Calculated properties

At the PW91 level, the (10-10) PtScMgSi surface [P63mc] (film 11.2 angstroms in thickness) (remark: doubtful: it includes the strain energy of another functional's geometry) shows an E_surf of 1.31 J m⁻².
According to HSE06+D3(BJ), substitutional carbon on the nitrogen site (next to 4 Si) in GeSi5N8 [R-3m] (sublattice concentration 1/16) has a calculated max. energy gap near EF of 1.613 eV, a calculated electronic gap between occupied and empty levels of 0.000 eV and a maximum local spin moment of 0.355 μB.
According to PET-OMat-S (machine-learned potential), Zn5Hg3S8 [Pm] has an enthalpy of formation of -0.53 eV/atom.
At the MACE-MPA-0+D3(BJ) (machine-learned potential) level, Mg2Ge3O8 [C2/m] shows an isotropic shear modulus μ (Hill approximation) of 53.63 GPa, a VRH Young's modulus of 143.0 GPa, a VRH Poisson's ratio of 0.333, a longitudinal sound velocity vl (polycrystalline) of 6.677 km s⁻¹, a transverse acoustic velocity vT in polycrystalline form of 3.343 km s⁻¹ and a ΘD (elastic) of 509.8 K.
According to rigid-ion Morse (force field), Zn5MgO6 [P31m] has an elastic constant C44 of 42.43 GPa.
According to DFT-PBE, a film with its surfaces parallel to the (10-10) planes of MoTaN2 (≈8 Å thick, N → C substitution at the outermost N sites) has a density of states within about 0.2 eV of the Fermi energy of 0.437 states/eV per atom.
At the DFT-PBEsol level, FeCuLi4Cl8 [C2/m] shows an a of 11.30 Å, a b-axis length of 4.944 Å, a unit-cell edge length c of 10.35 Å and a lattice parameter β (conventional cell) of 117.6 deg.
According to DFT-PBE, a neutral beryllium-site vacancy (next to 4 Se) in Be4CdSSe4 [Imm2] (30 atoms per supercell) (remark: doubtful: the moment doesn't fit the electron count, so bands are partly filled on this k-mesh) has a net spin magnetization integrated over the cell of 0.552 μB and a maximum local spin moment of 0.167 μB.
According to DFT (LDA), a neutral gallium-on-magnesium antisite defect in spinel Ga2MgO4 [Fd-3m] (28 atoms per supercell) has a mean radial shift ⟨Δr⟩ of the defect's first neighbours (negative if inward) of -0.036 Å and a maximum host-atom displacement Δr_max of 0.036 Å.
At the DFT-r2SCAN level, substitutional chlorine on the tellurium site in Hf2S2SeTe [P3m1] (sublattice concentration 1/4) shows a density of states within about 0.4 eV of the Fermi energy of 0.276 states/eV per atom.
At the DFT-PBE level, Al4TaTi [Amm2] shows a density of states within about 0.2 eV of the Fermi energy of 0.405 states/eV per atom.
According to PET-OMat-S (machine-learned potential), a neutral molybdenum-on-tungsten antisite defect in MoWN2 [P63/mmc] (32-atom host supercell, chemical potentials taken from the elemental phases) has an E_f of -0.55 eV.
According to MACE-MPA-0 (machine-learned potential), a neutral zinc-site vacancy in zinc-blende ZnS (Zn-rich limit, 32-atom supercell) has an E_f of 3.60 eV.
According to rVV10, a neutral sulfur-on-germanium antisite defect in GeS2 [Ibam] (biaxially strained by -2.4% in the (001) plane, supercell of 36 atoms, germanium-rich) has an E_f of 3.44 eV.
According to DFT (LDA), Zn5CdTe3Se3 [Cm] has a ρ of 5.800 g/cm³, a mean nearest-neighbour distance of 2.480 Å, an a of 20.55 Å, a b-axis length of 4.140 Å, a unit-cell edge length c of 7.177 Å and a lattice parameter β (conventional cell) of 96.62 deg.
According to HSEsol, a two-dimensional crystal of MoWTe2S2 (remark: doubtful: this k-mesh is coarse for a metal) has a workfunction of 4.67 eV.
At the HSE06@PBE level, a sheet of PbSnO2 [P21/m] (2 layers) shows a calculated direct gap Eg,dir of 2.791 eV.
According to r²SCAN+rVV10, a neutral silicon-on-carbon antisite defect (site 3 of 3) in SnSi5C6 [C2] (36-atom host supercell, chemical potentials taken from the elemental phases) (remark: doubtful: it includes the strain energy of another functional's geometry) has an E_f of 3.40 eV.
According to DFT (LDA), substitutional calcium on the barium site in MnBaGe [P4/nmm] (12.5% Ca doping) has a density of states within about 0.4 eV of the Fermi energy of 0.877 states/eV per atom, a spin polarisation in the vicinity of the Fermi level of -22.87 %, a net spin magnetization integrated over the cell of 16.43 μB and a maximum local spin moment of 2.079 μB.
According to DFT (LDA), Co4NbTi [F-43m] has an a of 6.543 Å.
At the DFT (LDA) level, a neutral silicon-site vacancy (next to 4 C) in Si4C3Ge [Amm2] (48 atoms per supercell) shows a density of states within about 0.4 eV of the Fermi energy of 0.181 states/eV per atom.
At the DFT-PBE level, the (10-10) Ni2Ge surface [P63/mmc] (film 10.5 angstroms in thickness) shows a mean nearest-neighbour distance of 2.382 Å, a vertical distance between the film's topmost and bottommost nuclei of 9.388 Å and a shortest interatomic distance of 2.256 Å.
According to DFT-r2SCAN, substitutional gallium on the lead site in PbRb2Cl6 [Fm-3m] (sublattice concentration 1/4) (remark: doubtful: the cell's symmetry or starting geometry may have kept it from a lower structure) has a maximum local spin moment of 0.111 μB.
According to DFT-PBEsol, substitutional aluminum on the silicon site in PdHfSi [Pnma] (sublattice concentration 1/8) (remark: doubtful: it includes the strain energy of another functional's geometry) has a substitution energy of 1.21 eV.
At the DFT-PBE level, Sc3GaBAlN6 [Cm] (remark: doubtful: it includes the strain energy of another functional's geometry) shows a formation energy referenced to the Cm phases of Sc3Ga2AlN6 and Sc3B2AlN6 of 32.67 meV/atom.
According to PET-OMAD-S (machine-learned potential), Y2Al3In3N8 [Cmm2] has a bulk modulus B0 of 145 GPa.
At the DFT-PBE level, the (100) surface of PdSn [Pnma] (6.2 Å film) shows a density of states within about 0.2 eV of the Fermi energy of 0.548 states/eV per atom.
According to mBJ, BiSbS2Te [Cm] (remark: doubtful) has a hole effective mass (harmonic mean over directions) of 0.471 m_0.
According to DFT-r2SCAN, InAlZnSe4 [I-4] has a V/N of 25.7 Å3/atom.
At the DFT-PBEsol level, the (010) SnTiO4 surface [Cmmm] (film 13.3 angstroms in thickness) shows a calculated electronic band gap of 1.84 eV.
According to LAK, the (11-20) AlGaN2 surface [P3m1] (film 9.5 angstroms in thickness) has a conduction band minimum below the vacuum level of 3.30 eV.
At the PET-OMat-S (machine-learned potential) level, the (11-20) surface of CrMoCN [P3m1] (5.6 Å film) shows an E_surf of 2.00 J m⁻².